Simulation summary

Te substituting for P at the In core of a 90° Shockley partial in InP (indium phosphide) (space group F-43m) (Burgers vector 1/6⟨112⟩, line along ⟨110⟩, glide plane (111), core structure: glide set, with the double-period reconstruction, one defect per 16.7 Å of line) was studied in r2SCAN, where its nearest-neighbor distance of Te at the dislocation core, charge state +1 equals 2.90 Å, its Löwdin atomic charge of Te at the dislocation core (defect charge state +1) equals 0.03 e, its core-centre distance of the minimum-energy site, charge +1 equals 4.1 Å and its excess Voronoi volume of its most stable site in the clean dislocation core, for charge state +1 equals 7.4 %.